DFT results

MgAl2GeN4 (I-42m), +3% biaxial strain in the (100) plane / DFT-HSE06 / calculated band gap 4.3 eV
GeCu2O4 (Fddd) / r2SCAN+D3(BJ)-ATM / calculated band gap 0.9 eV